First-principles data

At the DFT (PBEsol) level, CoPt8 (space group I4/mmm) (at 10 GPa) (remark: doubtful: two programs disagree under PBEsol) shows a density of states within about 0.2 eV of the Fermi energy of 1.318 states/eV per atom.